We ran PBEsol on N replacing As (N<sub>As</sub>) (next to 4 In) in As<sub>2</sub>Ga<sub>2</sub>In<sub>3</sub>Sb<sub>3</sub> [R3m] (sublattice concentration 1/8) and found that its energy of substitution is 1.58 eV.